Simulation summary

Calculations on Co2HfGa (Fm-3m) with r²SCAN yield an E<sub>f</sub> of -0.46 eV/atom.